DFT results

Calculations on tetragonal Cd2SeS (space group P-4m2) with revPBE yield an energy of mixing from CdS and CdSe in the F-43m structure of 6.179 meV/atom.